Task: estimate the r2SCAN+rVV10 result for the ligand transfer F* + TiCl4 → Cl* + TiFCl3, which hands Cl to the added Zr atom (originally bonded to 6 F; already with 1 Cl in place of as many F) on β-ZrF4(100) with one added ZrF4 unit (1.54 nm² cell).
Answer: length of the new Cl-Zr bond in the product 2.33 Å

Task: estimate the HSE06 hybrid DFT result for Ga on Zr's site next to Ti on Zr's site in monoclinic ZrO2 (P21/c) (charge 0, spin 1/2, about C1 symmetry, nucleus: Ti with 7 O at 1.85 to 2.48 Å, part of the defect, 1.96 Å from the atom with the most spin) (remark: transition-metal guests' couplings missed their lab check; a lower, rearranged state exists; much of the isotropic part may be the PAW potential's error; the orbital term is left out, and may be large).
Answer: isotropic ⁴⁷Ti hyperfine coupling a 4.68 MHz

Task: estimate the HISS result for a Se vacancy with added F near the interface of amorphous Al2O3 on monolayer WSe2 (1.6 Å into the monolayer WSe2 from interface 1) (remark: one site in one model; includes a wider rearrangement of the stack; the same calculation in HSE06 missed its lab check).
Answer: transition level above valence band of monolayer WSe2 (+1/-1) 0.32 eV and transition level above valence band of monolayer WSe2 (-1/-2) 1.33 eV

Task: estimate the r2SCAN on HSE06 geometries result for Al incorporated on the B sublattice adjacent to C incorporated on the B sublattice (AlB–CB) in h-boron nitride (P6₃/mmc) (charge state 0, total spin S = 1/2, near-C1 symmetry, experimental lattice constants).
Answer: net spin on all the Al atoms 0.02 electrons, net spin on all the B atoms 0.31 electrons, net spin on all the C atoms 0.54 electrons and net spin on all the N atoms 0.13 electrons

Q: What does r2SCAN meta-GGA give for a regular Si atom (as a self-trapping site) near the interface of amorphous SiO2 on amorphous InGaZnO4 (interface 2, depth 0.4 Å into a-SiO₂, 4 oxygen neighbors) (remark: one site in one model; shallow levels aren't counted)?
A: The stable charge across the gap of amorphous InGaZnO4 is 0.00 e.

Q: What does r2SCAN meta-GGA give for an O atom (bonded to 1 Ga and 2 Zn; 2.63 Å from the defect) at an O vacancy with one H 2.0 Å away (charge -1; as H on metal; the missing O was bonded to 1 In and 2 Ga; the metals nearest to the vacant site are Ga at 1.5 Å, In at 1.6 Å, Ga at 2.3 Å, Ga at 3.3 Å and Zn at 3.6 Å) in amorphous mixed oxide of indium, gallium and zinc in the atomic proportions 1:4:1 (remark: such values missed their lab check; a learned potential made the glass; metals trap two of the electrons, and in HSE06 such forms are almost never as stable as charge +1)?
A: The quadrupole coupling C_Q of ¹⁷O is 5.86 MHz and the field-gradient asymmetry η is 0.41.

Q: What does r2SCAN+rVV10 give for a freestanding (110)-oriented rutile GeO₂ (P42/mnm) film 4 cation layers thick (2×1 supercell of 36 Å², on each face 1 O sites each replaced by 2 F) (remark: not checked against measurements)?
A: The effective coordination number in cation layer 1 (counted from the surface, mean of both faces) is 5.6 and the effective coordination number in cation layer 2 (counted from the surface, mean of both faces) is 6.0.

Task: estimate the HSE06 hybrid DFT result for an indium dangling bond with two P neighbours and one O neighbour plus an added F atom, near a HfO₂/InP(001) (In-terminated) interface (1.0 Å inside InP from interface 2, where its bottom cation-terminated (001) surface meets HfO₂) (remark: one site in one model; the site was built around H, so may be tight; a lower structure may be missing; not checked against measurements).
Answer: binding energy (positive if bound) relative to a free F atom (Fermi level at the CBM of InP) 4.35 eV

Q: What does rev-vdW-DF2 give for the reaction SiH2Cl2* → SiH2Cl* + Cl* on Si-terminated tetragonal WSi2(112) precovered with 6.4 Br per nm² (1.24 nm² cell) (remark: this method missed its lab check on clean surfaces' barriers; the surface itself rearranges; an adsorbed state may be short-lived; the layer has a lower arrangement that the search missed)?
A: The activation barrier from the adsorbed reactant is 1.87 eV.

Q: What does r2SCAN meta-GGA give for gallium antimonide (F4̄3m) (stretched along [100] with all other stress components relaxed to a constant 2 GPa hydrostatic tension, stress and strain in excess of their hydrostatic values)?
A: The transverse strain (along [010], at 30% tensile strain) is -4.2 %, the transverse strain (along [010], at 32.5% tensile strain) is -4.7 % and the transverse strain (along [010], at 35% tensile strain) is -5.8 %.

Q: What does r2SCAN-D4//ωB97X-D3(BJ) give for the gas-phase silylation MoF5 + SiH2Cl2 → Mo(SiHCl2)F4 + HF (remark: not checked against measurements)?
A: The reaction enthalpy at 298 K is 84.4 kJ/mol.

Q: What does transition-state theory with Eckart tunneling on ωB97M-V//ωB97X-D3(BJ) give for the gas-phase protolysis Sc(Me-amd)3 + CH3OH → Sc(Me-amd)2(CH3O) + HMe-amd (HMe-amd: N,N'-dimethylacetamidine, Me-amd: N,N'-dimethylacetamidinate) (remark: this method missed its lab check on rates; overstated, as the saddle lies below the reactants)?
A: The log10 of the rate constant in cm³ molecule⁻¹ s⁻¹ (100 °C, high-pressure limit) is -9.9, the log10 of the rate constant in cm³ molecule⁻¹ s⁻¹ (200 °C, high-pressure limit) is -11.0, the log10 of the rate constant in cm³ molecule⁻¹ s⁻¹ (300 °C, high-pressure limit) is -11.8 and the log10 of the rate constant in cm³ molecule⁻¹ s⁻¹ (400 °C, high-pressure limit) is -12.4.

Task: estimate the r2SCAN meta-GGA result for In-on-Hf substitutional defect near the amorphous HfO₂/amorphous InGaZn₄O₇ heterointerface (interface 2, depth 1.1 Å into a-HfO₂, 6 oxygen neighbors) (remark: one site in one model; shallow levels aren't counted).
Answer: stable charge with the Fermi level at the VBM of amorphous InGaZn4O7 1 e and stable charge with the Fermi level at the CBM of amorphous InGaZn4O7 -1 e

Task: estimate the transition-state theory on ωB97M-V//r2SCAN+rVV10 result for the reaction O-H* + Si2Cl6 → O-Si(SiCl3)Cl2* + HCl (first ligand exchange; SiCl3 = trichlorosilyl) on a-Al₂O₃ with 7.2 OH/nm² (1.11 nm² surface cell) (remark: r2SCAN+rVV10 missed its lab check on barriers; a higher saddle may lie on the way; one patch of a glass that a learned potential made; other bonds change too).
Answer: log10 of the rate constant of crossing the barrier in s⁻¹ (from the adsorbed state, 100 °C) 10.1, log10 of the rate constant of crossing the barrier in s⁻¹ (from the adsorbed state, 200 °C) 10.6, log10 of the rate constant of crossing the barrier in s⁻¹ (from the adsorbed state, 300 °C) 11.0 and log10 of the rate constant of crossing the barrier in s⁻¹ (from the adsorbed state, 400 °C) 11.2

Q: What does LC-ωPBE-D3(BJ)/SMD//B3LYP-D4 give for the Ge–H bond of Ge(GeH₃)₃–H, a germanium cluster model, cleaved by OH⁻ with N(CH₃)₄⁺ in water (direct mechanism with no adduct intermediate, 3 additional explicit waters, preformed etchant complex at 1 mol/L) (remark: this method missed its lab check; the change with temperature is unreliable; ωB97M-V's barriers for Ge and SiGe are far above those from measured etch rates)?
A: The log10 of the Eyring rate per bond in s⁻¹ (80 °C, 1 mol/L of preassociated etchant) is -6.1.

Task: estimate the DD-r2SCAN + one-dimensional multiphonon theory with HSE06 coupling result for Mg incorporated on the In sublattice (MgIn) in bixbyite indium(III) oxide (Ia3̄) (In site in a shell of 6 O, mean radius 2.19 Å, charge states +1 and 0 with net moments of 2 μB and 1 μB respectively) (remark: the same atoms are lower as another defect; other routes probably dominate; such values missed their lab check badly, and real capture can be far faster).
Answer: direct multiphonon capture cross-section at 300 K (electron capture at charge +1) 7.7e-21 cm²

Task: estimate the transition-state theory on HSE06-D3(BJ)//r2SCAN+rVV10 with a ωB97M-V cluster correction result for the etch step (*GeH)(*Si)2SiH + HF(g) → (*Si)2SiHF + *GeH2 (HF breaking the Si-Ge dimer bond) on Si₀.₅Ge₀.₅(100)-(2×1):H (one H per dimer atom) (Si site with initial bond lengths Si–H 1.49 Å, Si–Si 2.35 and 2.36 Å, Si–Ge 2.46 Å, cleavage of the 2.46 Å bond, 1.22 nm² surface cell) (remark: r2SCAN+rVV10 missed its lab check on barriers; one random arrangement of the alloy).
Answer: log10 of the rate constant of crossing the barrier in s⁻¹ (from the adsorbed state, 25 °C) -13.2 and log10 of the rate constant of crossing the barrier in s⁻¹ (from the adsorbed state, 250 °C) -2.2

Q: What does PBEsol (partly with r2SCAN force constants) + T-matrix and Boltzmann transport give for C at an interstitial site (Cᵢ) in zincblende boron phosphide (1 × 10²⁰ neutral defects per cubic centimeter) (remark: the same calculation in r2SCAN missed its lab check; from a small supercell, whose images affect the defect strongly; the force constants are rough)?
A: The lattice thermal conductivity at 300 K (with only the defect's force-constant change, as if it had no mass) is 120 W/(m K).

Task: estimate the r2SCAN+rVV10 result for one H2O molecule in non-crystalline La₂Si₂O₇ (at one cell's bottleneck, in a ring of 3 La, 1 Si and 4 O atoms, centred 1.66 Å from the nearest atom of the undisturbed glass, closest contact H to O 1.40 Å) (remark: not checked against measurements; a learned potential made the glass; bonds of the glass change; for the intact gas, which may also react with the glass).
Answer: barrier to permeation (highest point of the easiest path through the glass, relative to the free gas) 0.71 eV and zero-point correction to the barrier to permeation 0.11 eV

Task: estimate the DD-r2SCAN result for Ca incorporated on the Al sublattice adjacent to a vacant N site (CaAl–VN) in aluminum nitride (μ_tot(q = +2) = 0 μB, μ_tot(q = +1) = 1 μB) (remark: such values missed their lab check).
Answer: vertical emission energy if radiative (electron capture at charge +2) 3.50 eV, vertical photoionization energy (electron release from charge +1) 5.91 eV, vertical emission energy if radiative (hole capture at charge +1) 0.74 eV and vertical photoionization energy (hole release from charge +2) 3.15 eV

Task: estimate the harmonic transition-state theory on rev-vdW-DF2 result for the reaction IrCp(CO)2* → Ir(CO)2* + (Cp)* on Ir(111) precovered with 1.9 (Cp) per nm² (surface cell area 1.61 nm²) (remark: this method missed its lab check on clean surfaces' barriers; an adsorbate's ring lies on the surface, and has nearly left its metal; the layer has a lower arrangement that the search missed; may be too fast, as any rise to the separated fragments isn't counted).
Answer: log10 of the forward rate constant in s⁻¹ (200 °C) 7.5, log10 of the forward rate constant in s⁻¹ (300 °C) 8.7 and log10 of the forward rate constant in s⁻¹ (400 °C) 9.5

Task: estimate the HSE06 hybrid DFT result for an O vacancy with added NH near the interface of SiO2 on Si(001) (model 2) (within non-crystalline SiO₂, 1.4 Å from interface no. 1) (remark: one site in one model; not checked against measurements).
Answer: passivation reaction energy (negative if exothermic) exchanging atoms with N2 molecules and H2 molecules (Fermi level at mid-gap of Si) -2.18 eV and passivation reaction energy (negative if exothermic) from NH3, releasing H2 (Fermi level at mid-gap of Si) -1.07 eV

Task: estimate the ωB97X-D3(BJ) result for the gas-phase ligand exchange Rh(hfac)(CO)2 + SiH2I2 → RhI(CO)2 + SiH2IOC(CF3)(CHC(CF3)(O)) (hfac: hexafluoroacetylacetonate).
Answer: activation entropy at 298 K and 1 bar (from separated reactants, singlet path) -193.3 J/(mol K) and zero-point contribution to the activation enthalpy (from separated reactants, singlet path) 2.6 kJ/mol

Task: estimate the harmonic transition-state theory on r2SCAN+rVV10//rev-vdW-DF2 result for Al(C₂H₅)₃* → Al(C₂H₅)₂* + C₂H₅* on the (110) face of IrAl, Al/Ir-terminated, with 3.9 C₂H₅ nm⁻² preadsorbed (surface cell area 1.02 nm²) (remark: the same calculation in rev-vdW-DF2 missed its lab check on clean surfaces' barriers; an adsorbed state may be short-lived; it may split as it lands; may be too fast, as any rise to the separated fragments isn't counted).
Answer: log10 of the forward rate constant in s⁻¹ (200 °C) 10.3, log10 of the forward rate constant in s⁻¹ (300 °C) 10.6 and log10 of the forward rate constant in s⁻¹ (400 °C) 10.8